DFT results

Bi2 In1 Sb1 Te6, atomically thin sheet; LDA (remark: doubtful); conduction band minimum below the vacuum level: 5.17 eV
Ga1 In1 S2, atomically thin sheet, +1.5% uniaxial strain in its plane, at right angles to a shortest lattice vector; PBE+D3(BJ) (remark: doubtful); conduction band minimum below the vacuum level: 4.27 eV
As2 Te3, atomically thin sheet; PBEsol; conduction band minimum below the vacuum level: 4.31 eV
Sc4 Se3 Te3, atomically thin sheet; PBEsol; conduction band minimum below the vacuum level: 4.90 eV